DFT results

Crystal  Space group  Case  Functional  Remark  Result
the aqueous cleavage of the Si-O bond of Si(OH)F2-OH by OH⁻  -  3 further explicit waters, etchant at 1 mol/L, associative path  PBE0-D3(BJ)/SMD//B3LYP-D4  this method missed its lab check  Gibbs free energy barrier at 25 °C (largest rise from the reactants or any preceding minimum) 65.8 kJ mol⁻¹; log10(k_Eyring/s⁻¹) per bond at 25 °C with 1 mol/L etchant 1.3
InGaZnO₄ in the amorphous phase  -  O atom (bonded to 2 In and 2 Zn at 1.99 to 2.20 Å), quenched, defect-free, sample ID 2  LAK on r²SCAN geometries  such values missed their lab check; a learned potential made the glass  NQCC C_Q for ¹⁷O 2.87 MHz
gas-phase dissociative electron attachment e⁻ + Mo(iPr)F5 → MoF5 + iPr⁻  -  -  r²SCAN-D4//ωB97X-D3(BJ)  not checked against measurements  thermochemical onset at 0 K 1.63 eV
one F atom replacing one O atom in amorphous In-Zn oxide (In:Zn atomic ratio 2:1)  -  threefold O site in the pristine host with Zn at 1.90 Å and In at 2.05 and 2.08 Å, E_F = E_C, ½F₂ and ½O₂ as references  HSE06 (relaxed in HSE06)  a learned potential made the glass; not checked against measurements; one site in one model  formation energy in charge state +1 -1.40 eV
bare TiN(100)  -  reaction Hacac → C5H7O2* + H* (by C-H scission, with the H going to the surface's N; Hacac = acetylacetone (enol)), 1.16 nm² cell  RPBE//r²SCAN+rVV10  not checked against measurements  ΔE, separated reactants → adsorbed products 0.80 eV
OsAl  Pm-3m  Al vacancy  PBEsol  not checked against measurements; its lowest form is Os vacancy plus Os on Al's site  binding energy E_b for Os vacancy and Os on Al's site (positive if bound) 0.46 eV
the reaction BHCl2* → BCl2* + H* on Co(0001)  -  -  optB88-vdW//rev-vdW-DF2  the same calculation in rev-vdW-DF2 missed its lab check  activation barrier relative to the adsorbed reactant 0.29 eV; saddle-point energy with respect to the gaseous reactant -1.26 eV
Si2N2O  Cmc21  vacancy of O next to a vacancy of Si, charge 0, spin 1, about C1 symmetry, nucleus: N with 2 Si at 1.65 to 1.66 Å, 3.04 Å from the atom with the most spin  DD-PBE0 on HSE06 geometries  the ground state is unsure  isotropic ¹⁴N hfcc 25.5 MHz; dipolar hyperfine coupling T of ¹⁴N (A∥ = A_iso + 2T) 4.11 MHz; ¹⁴N quadrupole coupling constant e²qQ/h -1.71 MHz; net spin within the atom's Voronoi cell 0.177 electrons